Simulation summary

| Crystal | Space group | Theory | Absorption threshold for vertical transitions at α = 1 μm⁻¹ [eV] | Calculated absorption onset relative to the band gap [eV] | Absorption threshold for vertical transitions at α = 10 μm⁻¹ [eV] | α_direct at λ = 589 nm [per μm] | Ideal solar cell efficiency η (thickness L = 0.5 μm, direct absorption) [%] |
|---|---|---|---|---|---|---|---|
| cadmium chromium protactinium oxide CdCrPa2O8 | I-4, tetragonal | r²SCAN shifted to the HSE06 gap | 3.48 | 0.09 | 3.59 | 0.00 | 1.3 |